{"compound": "hexagonal intermetallic La2In", "space_group": "P6_3/mmc", "system": "(0001) facet", "method": "r2SCAN+rVV10", "surface formation energy [J/m^2]": 1.0}